Computed values

When (cyclopentadienyl)trimethoxohafnium adsorbed on a full inhibitor layer of aniline (bound by aniline → C6H6N* + ½ H2; 1.9 per nm²), less one molecule per cell, on clean (0001) surface of ruthenium (supercell area of 1.57 nm²) is calculated with r²SCAN+rVV10, the d_min(Hf_molecule–Ru_surface) is 3.12 Å, the d_min(O_molecule–Ru_surface) is 2.15 Å, the height of the precursor's Hf relative to the undisturbed layer's topmost non-H atom is 0.6 Å and the sum of the Bader net atomic charges over the adsorbed molecule is -0.12 e.